First-principles data

fragmentation of cyclo[C(CH₂CH₃)(SiCl)CHCHCHCH] into ethylcyclopentadienyl and SiCl (all species adsorbed) on the (011) plane of IrSi (Si termination, axes ordered b < a < c)
functional: harmonic transition-state theory on optB88-vdW//rev-vdW-DF2
remark: the same calculation in rev-vdW-DF2 missed its lab check on barriers
log10 of the forward rate constant in s⁻¹ (200 °C): 6.9
log10 of the forward rate constant in s⁻¹ (300 °C): 8.0
log10 of the forward rate constant in s⁻¹ (400 °C): 8.7
log10 of the backward rate constant in s⁻¹ (300 °C, per site at unit coverages): 7.8

reaction Rh(acac)(cod)* → Rh(CH3C(O)CHC(CH2)O)(cod)* + H* on Rh(111) precovered with 1.3 acac per nm², 1.57 nm² cell, acac: acetylacetonate, cod: 1,5-cyclooctadiene
functional: harmonic transition-state theory on rev-vdW-DF2
remark: this method missed its lab check on clean surfaces' barriers; may be too fast, as any rise to the separated fragments isn't counted
log10 of the forward rate constant in s⁻¹ (200 °C): 8.8
log10 of the forward rate constant in s⁻¹ (300 °C): 9.5
log10 of the forward rate constant in s⁻¹ (400 °C): 10.0